| compound | space group | case | theory | result |
|---|---|---|---|---|
| (1 0 0)-oriented Si2C surface | I-4m2, tetragonal | thickness t = 8.1 Å | HSE06 | calculated energy gap 0.00 eV |
| Hf6Zn5CoN2 | Cm, monoclinic | closely spaced impurity pair | r²SCAN | minimum distance between the two cobalt atoms 2.588 Å |
| TiRu2Al | P4/mmm, tetragonal | - | PBEsol | near-Fermi-level density of states (DOS, window half-width ≈ 0.2 eV) 0.641 states/eV per atom; mean Fermi velocity ⟨v_F⟩ 3.859 10⁵ m/s |
| LiZrAu4 | F-43m, cubic | - | LDA | near-Fermi-level density of states (DOS, window half-width ≈ 0.4 eV) 0.623 states/eV per atom |